Simulation summary

crystal & symmetry & theory & remark & computed band gap [eV] \\
\hline
As₅B₂Ga₃ & R3m & LDA & doubtful: the gap is so narrow that the bands may be crossed or inverted & 0.06 \\